Calculated properties

With HISS, we obtain for interstitial In atom in the vicinity of the a-Al$_{2}$O$_{3}$/a-InGa$_{3}$Zn$_{2}$O$_{8}$ interface (2.8 Å into the amorphous InGa3Zn2O8 from interface 1, bonded to 6 O at charge +3, bonded to 1 Ga + 3 O at charge +1) (remark: one site in one model; the glass itself may hold the carrier; includes a wider rearrangement of the stack; not converged with the cell's size; the same calculation in HSE06 missed its lab check) an ε(+3/+1) − E$_{VBM}$, a-InGa$_{3}$Zn$_{2}$O$_{8}$ of 3.43 eV.